Calculated properties

formula, space group, case, functional, shear modulus [GPa], Young's modulus [GPa]
WTiTh2N6, "R3, no. 146", ISPIN = 1, r2SCAN, 75.9, 201
CuFeCr4S8, F-43m, -, r2SCAN, 46, 119